Calculations on K3Fe4Cl12 (P1) with r²SCAN+U+rVV10 yield a mean atomic volume of 23.7 A^3/atom.
With r²SCAN, we obtain for Be4Cl3F5 (P1) a mean atomic volume of 15.8 A^3/atom.
Calculations on MnFeSe2 (P-4m2) with r²SCAN yield a mean atomic volume of 25.1 A^3/atom.
Calculations on ScInF6 (P-31c) with GGA-PBE yield a mean atomic volume of 15.2 A^3/atom.